- monoclinic Ge2CO6 in C2: DFT (LDA) harmonic mean of the directional hole effective masses 3.901 m0
- trigonal ordered Si0.5Ge0.5 in P3m1: PBEsol0 computed energy band gap 1.70 eV; vs observed: Si0.5Ge0.5 (alloy, amorphous): optical gap = 1.43 eV (film, hydrogenated a-Si,Ge:H, about 50 at.% Ge, magnetron sputtered, Tauc plot)